Within HSE06 on r2SCAN geometries, an O atom (bonded to 2 In and 1 Ga; 3.18 Å from the defect) at an O vacancy (charge 0; the missing O was bonded to 4 In; nearest metals In at 2.0 Å, In at 2.1 Å, In at 2.5 Å, In at 2.7 Å and Ga at 3.4 Å) in amorphous In-Ga-Zn oxide (In:Ga:Zn = 4:1:1) (remark: such values missed their lab check; a learned potential made the glass) is found to have a quadrupole coupling C_Q of ¹⁷O of 5.71 MHz.
Within HSE06 on r2SCAN geometries, an O atom (bonded to 4 Zn; 3.63 Å from the defect) at an O vacancy (charge +2; the missing O was bonded to 1 Ga and 3 Zn; nearest metals Zn at 2.5 Å, Zn at 2.7 Å, Zn at 2.8 Å, Zn at 2.9 Å and Ga at 3.0 Å) in amorphous Ga-Zn oxide (Ga:Zn = 1:2) (remark: such values missed their lab check; a learned potential made the glass; includes a lasting rearrangement of the glass) is found to have a quadrupole coupling C_Q of ¹⁷O of 1.72 MHz.
An O atom (bonded to 1 Ga and 2 Zn; 2.81 Å from the defect) at an O vacancy holding two H (charge 0; as two H on metals; the missing O was bonded to 1 Ga and 3 Zn; nearest metals Ga at 1.8 Å, Zn at 2.0 Å, Zn at 2.7 Å, Zn at 2.8 Å and Zn at 3.1 Å) in amorphous Ga-Zn oxide (Ga:Zn = 1:5) was studied in HSE06 on r2SCAN geometries (remark: such values missed their lab check; a learned potential made the glass), where its quadrupole coupling C_Q of ¹⁷O equals 5.15 MHz.
Within r2SCAN with semicore states, an O atom (bonded to 2 Ga and 1 Zn at 1.87 to 1.99 Å) (the lower in coupling of 2 such) in amorphous Ga-Zn oxide (Ga:Zn = 5:1) (defect-free, quenched sample 7) (remark: such values missed their lab check; a learned potential made the glass) is found to have a quadrupole coupling C_Q of ¹⁷O of -4.02 MHz.
An O atom (bonded to 3 In and 1 Zn; 2.65 Å from the defect) at interstitial H (charge -1; as a hydroxyl; nearest metals Zn at 2.5 Å, In at 2.6 Å, In at 2.9 Å, In at 2.9 Å and In at 3.0 Å) in amorphous indium-zinc oxide (5:1 In:Zn) was studied in HSE06 on r2SCAN geometries (remark: such values missed their lab check; a learned potential made the glass; it may ionize in a larger cell; metals trap two of the electrons, and in HSE06 such forms are almost never as stable as charge +1), where its quadrupole coupling C_Q of ¹⁷O equals 3.16 MHz.
An O atom (bonded to 3 In at 2.06 to 2.14 Å) in amorphous indium gallium zinc oxide with an atomic ratio of In:Ga:Zn = 3:1:1 (pristine, quenched model 6) was studied in LAK on r2SCAN geometries (remark: such values missed their lab check; a learned potential made the glass; the sign means little, as η is near 1), where its quadrupole coupling C_Q of ¹⁷O equals -3.42 MHz.
Within LAK on r2SCAN geometries, an O atom (bonded to 3 In at 2.04 to 2.14 Å) in amorphous In-Ga oxide (In:Ga = 3:1) (defect-free, quenched sample 6) (remark: such values missed their lab check; a learned potential made the glass) is found to have a quadrupole coupling C_Q of ¹⁷O of 4.64 MHz.
Within LAK on r2SCAN geometries, an O atom (bonded to 1 In and 2 Ga; 3.42 Å from the defect) at an O vacancy holding one H (charge +1; as H on metal; the missing O was bonded to 1 In, 2 Ga and 1 Zn; nearest metals Ga at 1.8 Å, Zn at 2.2 Å, In at 2.4 Å, Ga at 3.1 Å and Zn at 3.5 Å) in amorphous indium gallium zinc oxide with an atomic ratio of In:Ga:Zn = 2:3:1 (remark: such values missed their lab check; a learned potential made the glass; includes a lasting rearrangement of the glass) is found to have a quadrupole coupling C_Q of ¹⁷O of 4.90 MHz.
Within HSE06 on r2SCAN geometries, an O atom (bonded to 1 Ga and 2 Zn; 2.89 Å from the defect) at an O vacancy (charge 0; the missing O was bonded to 2 Ga and 1 Zn; nearest metals Ga at 1.6 Å, Zn at 1.7 Å, Ga at 2.8 Å, Zn at 3.0 Å and Ga at 3.2 Å) in amorphous gallium-zinc oxide (1:1 Ga:Zn) (remark: such values missed their lab check; a learned potential made the glass) is found to have a quadrupole coupling C_Q of ¹⁷O of 4.73 MHz.
An O atom (bonded to 1 In, 1 Ga and 2 Zn; 3.26 Å from the defect) at interstitial H (charge -1; as a hydroxyl; nearest metals Zn at 2.6 Å, Zn at 2.6 Å, Zn at 2.6 Å, Ga at 2.6 Å and Zn at 2.8 Å) in amorphous indium gallium zinc oxide with an atomic ratio of In:Ga:Zn = 1:3:6 was studied in LAK on r2SCAN geometries (remark: such values missed their lab check; a learned potential made the glass; it may ionize in a larger cell; metals trap two of the electrons, and in HSE06 such forms are almost never as stable as charge +1; includes a lasting rearrangement of the glass), where its quadrupole coupling C_Q of ¹⁷O equals 2.66 MHz.
Within LAK on r2SCAN geometries, an O atom (bonded to 1 In and 2 Ga at 1.86 to 2.13 Å) in amorphous indium-gallium oxide (1:2 In:Ga) (pristine, quenched model 4) (remark: such values missed their lab check; a learned potential made the glass; the sign means little, as η is near 1) is found to have a quadrupole coupling C_Q of ¹⁷O of -3.41 MHz.
Within DFT-r2SCAN, an O atom (bonded to 2 In and 2 Zn; 3.62 Å from the defect) at an O vacancy with one H 4.1 Å away (charge -1; as H on metal; the missing O was bonded to 2 In and 2 Zn; the metals nearest to the vacant site are Zn at 1.6 Å, In at 1.8 Å, In at 2.5 Å, In at 3.1 Å and Zn at 3.3 Å) in amorphous indium-zinc oxide (1:1 In:Zn) (remark: such values missed their lab check; a learned potential made the glass; metals trap two of the electrons, and in HSE06 such forms are almost never as stable as charge +1) is found to have a quadrupole coupling C_Q of ¹⁷O of 1.84 MHz and a field-gradient asymmetry η of 0.56.